Simulation summary

We ran LAK on r2SCAN geometries on an O atom (bonded to 3 Ga; to 1 In and 2 Ga without the defect; 3.19 Å from the defect) at interstitial H (charge -1; as a hydroxyl; nearest metals Zn at 2.4 Å, In at 2.6 Å, In at 2.6 Å, Zn at 2.8 Å and In at 3.2 Å) in InGaZnO$_{4}$ in the amorphous phase (remark: such values missed their lab check; a learned potential made the glass; it may ionize in a larger cell; metals trap two of the electrons, and in HSE06 such forms are almost never as stable as charge +1; includes a lasting rearrangement of the glass) and found that its C_Q(¹⁷O) is 5.01 MHz.

When a Cl atom (in a molecule with no bond to the surface; bonded to Si; accepting 2 H bonds from O) of intact adsorbed SiMe3Cl on SiO$_{2}$ (amorphous, 4.1 surface OH per nm²) (at a coverage of 0.69/nm²) is calculated with PBEsol ΔSCF on r2SCAN+rVV10 geometries (remark: its lab check passed, but had no case like this; one small patch, and a learned potential made the glass; the surface is metastable, as it has a lower form), the Cl 2p3/2 XPS binding energy referred to the vacuum level of the surface before adsorption and calibrated to a single measured peak is 205.39 eV.